optB86b-vdW predicts that a bilayer of HfSSe (Se-Hf-S from the bottom) on GaSe in AbbA AbC stacking (registry given bottom first, anions in caps, strained to a shared lattice constant a) (remark: not checked against measurements; sensitive to the choice of valence shells) has an E_rel vs. AbbA BcA stacking of 73.53 meV per unit cell and a vdW gap d_vdW (atomic plane to atomic plane) of 3.740 Å.
r²SCAN+rVV10 predicts that a parallel bilayer of MgBr2 on GaSe with its upper layer shifted 5/6 of the cell's long diagonal from AbbA AbC stacking (letters read from the bottom, capitals for anions, all layers strained to one lattice, AbbA BcA stacking at 1/3) (remark: not checked against measurements) has an E_rel vs. AbbA BcA stacking of 35.34 meV per unit cell, a vdW gap d_vdW (atomic plane to atomic plane) of 3.684 Å and an electrostatic potential difference (vacuum above minus vacuum below) of 58.5 mV.
r²SCAN+rVV10 predicts that a bilayer of SnSSe (S-Sn-Se from the bottom) on GaSe with its upper layer shifted 5/6 of the cell's long diagonal from AbbA AbC stacking (letters read from the bottom, capitals for anions, all layers strained to one lattice, AbbA BcA stacking at 1/3) (remark: not checked against measurements) has an E_rel vs. AbbA BcA stacking of 50.60 meV per unit cell, a vdW gap d_vdW (atomic plane to atomic plane) of 3.575 Å and an electrostatic potential difference (vacuum above minus vacuum below) of 270.1 mV.